DFT results

Pt4Zn3Ga (Pmmm), (100) surface; r2SCAN+rVV10; surface energy: 1.72 J/m2